First-principles data

Calculations on nitrogen incorporated in place of oxygen in an amorphous InGaZnO4 network quenched at 3 kelvin per picosecond (Fermi level at the conduction band minimum, against ½N2 and ½O2) with r²SCAN (remark: a learned potential made the glass; not checked against measurements, and a related check on crystals missed) yield a root-mean-square deviation of the formation energy from its site average, charge +1 of 0.39 eV and a root-mean-square deviation of the formation energy from its site average, charge -1 of 0.31 eV. Calculations on the reaction Mo(CH2CHCH2)Cp(CO)2* → Mo(cyclo[CCHCHCHCH])(CH2CHCH2)(CO)2* + H* on Mo(111) with optB88-vdW//rev-vdW-DF2 (remark: the same calculation in rev-vdW-DF2 missed its lab check) yield an activation energy (Ea) relative to the adsorbed reactant state of 0.59 eV and an ETS relative to the gas-phase reactant of -3.05 eV. Calculations on the etch step (*O)2SiF2 + COF2(g) → (*O)SiF3 + *OCOF (COF2 breaking the Si-O back bond; once the site has reacted with 1 HF) on α-cristobalite SiO2(101) with 4.9 single silanols per nm² (1.63 nm² cell) with HSE06-D3(BJ)//r²SCAN+rVV10 with a ωB97M-V cluster correction (remark: r2SCAN+rVV10 missed its lab check on barriers) yield an activation energy from the adsorbed state of 2.16 eV, a transition state energy ETS referenced to the free reactants of 1.76 eV and a reverse barrier of 1.92 eV. With ωB97M-V//r²SCAN+rVV10, we obtain for Hf(NEtMe)4 adsorbed on Si(111), with one CH3 on each top Si atom (coverage 0.65 per nm², intact) (remark: not checked against measurements) an E_slab+ads − E_slab − E_ads,free of -0.74 eV. Calculations on a surface Ru atom (bonded to H and 9 Ru, and to S of the adsorbate; 1.2 Å below the adsorbate-free surface's top heavy atom) beside reacted PhSH (split into C6H5S (on O and Ru) and H (on Ru)) on 0.25 ML O(hcp)/Ru(0001)-(2×2) (coverage 0.99 per nm²) with r²SCAN on r²SCAN+rVV10 geometries (remark: other products may be lower) yield a Ru Bader charge (ground state) of 0.16 e and a Bader charge of Ru with the core hole (hole charge included) of -0.16 e. Calculations on an ordered monolayer of the phosphonic acid C10H6F17O3P (R-PO(OH)2 → RPO3H* + H*, R = 1H,1H,2H,2H-perfluorodecyl, H* on a surface anion) on pristine m-HfO2(001) (3.79 molecules per nm², 1 per cell) with rev-vdW-DF2 (remark: includes a rearrangement of the surface) yield a number of tail bonds in the gauche conformation of 0 per cell, a ⟨N_bonds⟩ (molecule–surface) of 3 per molecule and an average O–Hf bond length (molecule–surface) of 2.30 Å. Calculations on CoCl2/Si2Cl6/H2 thermal ALD of CoSi (dosed in that order) on Co/Si-terminated CoSi(100) (doses: 10 Pa for 2 s then 100 Pa for 10 s then 100 Pa for 10 s, with 5 s purges) with a mean-field microkinetic model on rev-vdW-DF2 (worse than guessing on published processes) (remark: this model missed its lab check; growth from the precursor alone may be false; some by-products' volatility is assumed; self-limited growth, off the film's composition; growth may be false, as a reactant would probably just condense) yield a net Co atom uptake per ALD cycle at 200 °C of 4.1 atoms/nm² and a net Si atom uptake per ALD cycle at 200 °C of 2.5 atoms/nm². With r²SCAN, we obtain for a S-for-N substitution (SN) in beta-Si3N4 (P63/m, #176) (in its lowest form at each charge) (remark: a doubtful state; not checked against measurements) an algebraically smallest eigenvalue of Pij, the elastic dipole tensor, in the -1 charge state with EF at the valence-band edge (positive if the crystal expands) of 6.9 eV, a P2 (principal elastic dipole components ordered P1 ≤ P2 ≤ P3, positive = expansive), q = -1, EF = E_VBM of 15.4 eV and a P1 in the -1 charge state for EF = Ev (elastic dipole principal values ordered P1 ≥ P2 ≥ P3, positive for dilatation of the crystal) of 25.9 eV.